Simulation summary

| Formula | Space group | Method | ρ [g/cm^3] | Average nearest-neighbor distance [angstrom] | Mean separation ⟨d⟩ between palladium and its 12 closest neighbors [angstrom] | Mean separation ⟨d⟩ between gold and its 12 closest neighbors [angstrom] |
|---|---|---|---|---|---|---|
| L10 PdAu | P4/mmm, tetragonal | DFT (PBEsol) | 16.03 | 2.805 | 2.812 | 2.812 |